Task: estimate the r2SCAN ΔSCF result for an O atom (of a hydroxyl; neighbours Zn at 1.99 Å (which has 4 O), Zn at 2.14 Å (5 O), In at 2.26 Å (5 O); H at 0.989 Å; 0.99 Å from the defect) at interstitial H (charge -1; as a hydroxyl; nearest metals Zn at 2.5 Å, Zn at 2.6 Å, Zn at 2.6 Å, Zn at 2.6 Å and In at 2.7 Å) in a-InGaZnO (In:Ga:Zn = 1:1:2) (remark: a learned potential made the glass; it may ionize in a larger cell; metals trap two of the electrons, and in HSE06 such forms are almost never as stable as charge +1; includes a lasting rearrangement of the glass; without the cell's charged background, about 0.2 eV higher per unit of positive charge).
Answer: core-level O 1s binding-energy shift (relative to its element's mean in the defect-free film) 0.55 eV

Task: estimate the harmonic transition-state theory on r2SCAN+rVV10//rev-vdW-DF2 result for the reaction Ru(MeCp)2* + O* → Ru(MeCp)* + cyclo[C(CH3)(O)CHCHCHCH]* on Ru(0001) precovered with 7.5 O per nm² (supercell area of 1.59 nm²) (remark: the same calculation in rev-vdW-DF2 missed its lab check on clean surfaces' barriers; only an estimate, as no saddle converged; may be too fast, as any rise to the separated fragments isn't counted).
Answer: log10 of the forward rate constant in s⁻¹ (200 °C, per site at unit coverages) -11.3, log10 of the forward rate constant in s⁻¹ (300 °C, per site at unit coverages) -7.1 and log10 of the forward rate constant in s⁻¹ (400 °C, per site at unit coverages) -4.0

Q: What does HSE06 give for Tc on Hf's site in m-HfO2 (charge -1, spin 1, about C1 symmetry, nucleus: Hf with 7 O at 2.04 to 2.24 Å, 3.33 Å from the atom with the most spin) (remark: hardly checked against measurements for such a metal; the isotropic part lacks core polarization)?
A: The principal ¹⁷⁷Hf hyperfine value (smallest in size) is 5.27 MHz, the principal ¹⁷⁷Hf hyperfine value (middle in size) is 5.53 MHz and the principal ¹⁷⁷Hf hyperfine value (largest in size) is 6.34 MHz.

Task: estimate the PBEsol on HSE06 geometries result for a substitutional Re impurity at the Sn site in rutile SnO2 (P42/mnm) (charge +2, spin 1/2, about D2h symmetry, nucleus: Sn with 6 O at 2.04 to 2.14 Å, 3.22 Å from the atom with the most spin, mean of 2 alike) (remark: the isotropic part lacks core polarization).
Answer: isotropic ¹¹⁹Sn hyperfine coupling a -1487 MHz and axial ¹¹⁹Sn hyperfine coupling b (A∥ = a + 2b) -24.2 MHz

Q: What does ωB97M-V/SMD//B3LYP-D4 give for the aqueous cleavage of the Ge-Ge bond of Ge(OGeH3)3-GeH3 (a cluster model of germanium under its native oxide) by F⁻ (extra explicit waters: 3, etchant: 1 M, mechanism: associative) (remark: this method missed its lab check)?
A: The electronic energy of the reactant complex relative to the separated reactants is -43.8 kJ/mol, the electronic energy of the first transition state relative to the separated reactants (Ge-F forms) is -29.5 kJ/mol, the electronic energy of the first intermediate relative to the separated reactants (adduct) is -43.0 kJ/mol, the electronic energy of the second intermediate relative to the separated reactants (with the bond broken and a new group on the center) is 54.6 kJ/mol, the electronic energy of the third intermediate relative to the separated reactants (with the bond broken and a new group on the center) is 38.0 kJ/mol and the electronic energy of the fourth transition state relative to the separated reactants (H transfer) is 56.8 kJ/mol.

Task: estimate the r2SCAN+rVV10//rev-vdW-DF2 result for the dissociation of adsorbed CHCCHCHCHO into adsorbed CHCCHCHCO and H on Pt(111) (remark: not checked against measurements).
Answer: reaction energy (each species adsorbed separately) -0.79 eV

Q: What does PBEsol on HSE06 geometries give for an Ir interstitial (Ir_i) in beta-silicon nitride (charge 0, spin 1/2, about C1 symmetry, nucleus: Ir with 3 N at 2.23 to 2.43 Å and 1 Si at 2.34 Å, part of the defect and with the most spin) (remark: transition-metal guests' couplings missed their lab check; the orbital term is left out, and may be large; the isotropic part lacks core polarization)?
A: The axial ¹⁹³Ir hyperfine coupling b (A∥ = a + 2b) is -15.2 MHz.

Q: What does transition-state theory on RPBE//r2SCAN+rVV10 give for the reaction H* + H* → H2(g) (recombinative desorption) at two bonded surface atoms (Ga-H and P-H) on otherwise adsorbate-free GaAs(110) surface (1.35 nm² supercell) (remark: r2SCAN+rVV10 missed its lab check on barriers; a higher saddle may lie on the way)?
A: The log10 of the rate constant of crossing the barrier in s⁻¹ (400 °C) is 1.7, the log10 of the rate constant of crossing the barrier in s⁻¹ (550 °C) is 3.8 and the log10 of the rate constant of crossing the barrier in s⁻¹ (700 °C) is 5.3.

Q: What does LAK on r2SCAN geometries give for an In atom (bonded to 6 O at 2.09 to 2.38 Å) (the lower in coupling of 2 such) in a-InGaO (In:Ga = 3:1) (undefected host, quenched structure no. 8) (remark: such values missed their lab check, which had only other elements; a learned potential made the glass)?
A: The quadrupole coupling C_Q of ¹¹⁵In is -211 MHz.

Q: What does r2SCAN give for the Mg-H pair (Mg_Hf–H_i) in HZO (No. 7) (M_tot = 0 μ_B at q = +1, M_tot = 1 μ_B at q = 0) (remark: one charge is never the lowest (negative U); from an extrapolated curve; such values missed their lab check)?
A: The relaxation energy (charge +1, from the geometry of charge 0) is 2.09 eV and the relaxation energy (charge 0, from the geometry of charge +1) is 3.98 eV.

Task: estimate the rev-vdW-DF2 result for I atom transfer from adsorbed SiI2N(CH3)2 to the Si-terminated Mo5Si3(110) surface, leaving SiIN(CH3)2*.
Answer: Si-I distance in the transition state (breaking bond) 3.03 Å, magnitude of the transition state's imaginary frequency (rigid slab) 44 cm-1, net Bader charge on the adsorbate in the transition state -0.34 e and zero-point correction to the forward barrier -0.02 eV

Q: What does PBEsol (partly with r2SCAN force constants) + T-matrix and Boltzmann transport give for a Cr interstitial (Cr_i) in 4H-silicon carbide (4H polytype, charge +1, 1 unpaired electron, no free-carrier scattering, direction-averaged) (remark: the same calculation in r2SCAN missed its lab check on dopants that give free carriers; the defect's scattering is probably a little low; leaves out scattering by the defect's spin or reorientation)?
A: The threshold defect concentration (lowering the lattice thermal conductivity at 300 K by 10%) is 7.7e+18 cm⁻³ and the threshold defect concentration (lowering the lattice thermal conductivity at 300 K by 50%) is 1.1e+20 cm⁻³.

Q: What does HSE06 ΔSCF on r2SCAN geometries give for an In atom (neighbours O at 2.11, 2.15, 2.23, 2.23, 2.29 and 2.36 Å; nearest metal Ga at 3.15 Å; 3.82 Å from the defect) at an O vacancy (charge +2; the missing O was bonded to 1 In, 1 Ga and 1 Zn; nearest metals Ga at 1.9 Å, Zn at 2.0 Å, In at 2.6 Å, Ga at 3.3 Å and Ga at 3.3 Å) in amorphous In-Ga-Zn oxide (In:Ga:Zn = 2:1:2) (remark: not checked against measurements; a learned potential made the glass; includes a lasting rearrangement of the glass; without the cell's charged background, about 0.2 eV higher per unit of positive charge)?
A: The core-level In 3d binding-energy shift (relative to its element's mean in the defect-free film) is 0.32 eV.

Q: What does r2SCAN+rVV10 give for the band of the Al-O stretch of O bonded to Al and Mo (mixed with the Mo-O stretch of O bonded to Al and Mo; one mode per cell) at the reacting site after the step MoO2Cl2 → MoO2Cl* + Cl* on bare AlN(10-10) (0.9 nm² cell) (remark: not checked against measurements; the product may have lower forms)?
A: The infrared intensity (per cell, field normal to the surface) is 12 km/mol.

Q: What does DD-RSH-CAM give for a Pd interstitial (Pd_i) in Al7BN8 (No. 8) (chemically ordered alloy) (remark: this charge state isn't settled)?
A: The distance from the Pd atom to its nearest neighbour, N (charge +4) is 2.02 Å, the distance from the Pd atom to its nearest neighbour, N (charge +2) is 2.01 Å, the distance from the Pd atom to its nearest neighbour, B (charge +1) is 1.92 Å, the distance from the Pd atom to its nearest neighbour, B (charge 0) is 1.87 Å, the distance from the Pd atom to its nearest neighbour, B (charge -1) is 1.93 Å and the distance from the Pd atom to its nearest neighbour, B (charge -3) is 1.93 Å.

Task: estimate the r2SCAN result for hexagonal SiC (4H, P6₃mc) with 1.3×10²¹ O atoms/cm³ occupying 2.78% of the C positions (periodic array of neutral dopants, site beside 4 Si (quasi-cubic), at the undoped r2SCAN lattice, second-lowest competing form, site symmetry m) (remark: not checked against measurements).
Answer: energy relative to the preferred form with site symmetry m 0.13 eV, mean nearest-neighbor distance of O 2.015 Å, shortest nearest-neighbor distance of O 1.787 Å, longest nearest-neighbor distance of O 2.593 Å and displacement of O from the lattice site 0.53 Å

Q: What does optB88-vdW//rev-vdW-DF2 give for the reaction Rh(CH2CHCHCH2)(Cp)* → Rh(CH2CHCHCH)(Cp)* + H* on Rh(111) precovered with 12.7 H per nm² (supercell area of 1.57 nm²) (remark: the same calculation in rev-vdW-DF2 missed its lab check on clean surfaces' barriers; it binds differently on the clean surface)?
A: The energy of the transition state less that on the clean surface, both relative to the gas is 1.33 eV.

Task: estimate the PBEsol result for randomly located nitrogen interstitial defects (N_i) in cobalt monosilicide (No. 198) (3.1 per 100 host sites, ferromagnetic initial configuration).
Answer: typical distance from N to the nearest N 4.42 Å, typical distance from N to the nearest Co 1.82 Å, typical distance from N to the nearest Si 1.71 Å, typical distance from Co to the nearest Co 2.68 Å, typical distance from Co to the nearest Si 2.29 Å and typical distance from Si to the nearest Si 2.68 Å

Q: What does r2SCAN+rVV10 give for acetic acid adsorbed on bare amorphous Al2O3 (coverage 0.90 per nm², intact) (remark: one small patch, and a learned potential made the glass; at best metastable, as a reacted form is lower in r2SCAN+rVV10)?
A: The deformation energy of the surface is 0.52 eV, the deformation energy of the adsorbate is 0.39 eV, the interaction energy of the deformed adsorbate and surface is -2.86 eV and the nonlocal dispersion term of the adsorption energy is -0.26 eV.

Task: estimate the rev-vdW-DF2 result for the conversion of adsorbed AlH2 and adsorbed NiCl2 into adsorbed AlH2Cl and adsorbed NiCl on Al-terminated NiAl(100) (remark: this method puts whole depositions too far uphill).
Answer: reaction energy (each species adsorbed separately) 0.04 eV

Q: What does HSE06 give for V_O–F complex near the a-ZrO2/a-Al2O3 interface (0.1 angstroms inside the Al2O3 (amorphous) from interface 1) (remark: one site in one model)?
A: The net spin moment (charge state +3) is 0.00 μB, the length of the F atom's shortest bond, to Al (charge state +3) is 1.816 Å and the intrinsic atomic orbital (IAO) charge of the F atom (charge state +3) is -0.51 e.

Task: estimate the ωB97X-D3(BJ) result for an intermediate of the gas-phase ligand exchange RhHCl2 + BH3 → RhH2Cl + BH2Cl (triplet, with both the old and the new bonds, off the path).
Answer: net spin population on the first reactant's atoms 1.80

Q: What does HISS give for substitutional Cu on an Ga site near the amorphous Al2O3/amorphous InGa3Zn2O8 interface (0.4 Å into the amorphous InGa3Zn2O8 from interface 1, at a site bonded to 4 O, Fermi level at the VBM of amorphous InGa3Zn2O8, against fcc Cu and α-Ga) (remark: one site in one model; includes a wider rearrangement of the stack; not converged with the cell's size; its depth differs with its charge; a hybrid's energy for a metal is a doubtful reference; not checked against measurements)?
A: The formation energy (charge +3) is 0.66 eV and the formation energy (charge +2) is 1.28 eV.

Task: estimate the rev-vdW-DF2 result for the band of the Mo-O stretch of O bonded to Mo (the lower in wavenumber of 2 such; one mode per cell) at the reacting site after the step O-SiMe3* + MoO2Cl2 → O-MoO2Cl* + SiMe3Cl (earlier: SiMe3(NMe2) binds at O-H and loses NMe2 as HNMe2) on SiO2(101) (α-cristobalite, 4.9 single silanols/nm²) (1.6 nm² surface cell) (remark: not checked against measurements; the product may have lower forms).
Answer: infrared intensity (per cell, field normal to the surface) 34 km/mol